DFT results

* UNSe (P4/nmm): r2SCAN U local moment 1.06 μ_B, N local moment -0.15 μ_B, Se local moment -0.18 μ_B
* PdBaSb (P-6m2): r2SCAN+rVV10 calculated bandgap energy 0.00 eV
* CrCo2Ge (P4/mmm): r2SCAN Co local moment 1.01 μ_B, Cr local moment 2.16 μ_B, Ge local moment -0.06 μ_B
* MnZnF4 (Cc): r2SCAN+U shifted to the HSE06 gap lowest photon energy with direct absorption coefficient α_dir ≥ 1 μm⁻¹ 5.86 eV, calculated optical absorption onset relative to Eg 1.24 eV, lowest photon energy with direct absorption coefficient α_dir ≥ 10 μm⁻¹ 7.45 eV, α_dir(589 nm) 0.00 per μm, ideal PCE at 0.5 μm absorber thickness (direct transitions only) 0.0 %